Simulation summary

r2SCAN meta-GGA run on sodium orthoborate (Na3BO3) (space group Cmcm) finished: magnetic moment = 0.0 μ_B/atom
r2SCAN meta-GGA run on Y2RuGe2 (space group C2/m), wavelength: 633, thickness: 10 finished: spectrally averaged (400–700 nm) volume-normalised absorption of a small nanosphere in water = 13.7 μm² per μm³, spectrally averaged (700–1350 nm) volume-normalised absorption of a small nanosphere in water = 5.6 μm² per μm³, avg. imaginary dielectric constant from band-to-band transitions (800–2500 nm) = 25.9
r2SCAN meta-GGA run on barium uranate (BaUO4) (space group R-3m) finished: magnetic moment = 0.0 μ_B/atom
HSE06 hybrid DFT run on potassium hexachlorohafnate (K2HfCl6) (space group I4/m) finished: calculated bandgap = 5.5 eV